compound; system; theory; remark; principal ⁶⁷Zn hyperfine value (smallest in size) [MHz]; principal ⁶⁷Zn hyperfine value (middle in size) [MHz]; principal ⁶⁷Zn hyperfine value (largest in size) [MHz]
B4 ZnO; N interstitial (N_i), charge 0, spin 1/2, about Cs symmetry, nucleus: Zn with 1 N at 1.94 Å and 3 O at 1.97 to 1.99 Å, 1.94 Å from the atom with the most spin; HSE06; the isotropic part lacks core polarization; -24.3; -26.0; -30.3